formula, symmetry, theory, proportion of the phonon thermal conductivity due to interband tunnelling at 300 K in r2SCAN [%], mean relative phonon linewidth at 300 K (r2SCAN) [%], "max. principal κ_L (300 K, BTE, r2SCAN) [W/(m·K)]", "MFP below which phonons contribute 50% of κ_lat at 300 K (r²SCAN, BTE) [nm]", mean κ_lat at 300 K with no phonon–isotope scattering (r2SCAN phonon BTE) [W/(m·K)], relative weight of four-phonon processes in the scattering of heat-conducting phonons at 300 K (r2SCAN Boltzmann transport) [%]
Cu4SnP10, R3m, r²SCAN, 6, 2.2, 2.84, 9.1, 2.50, 15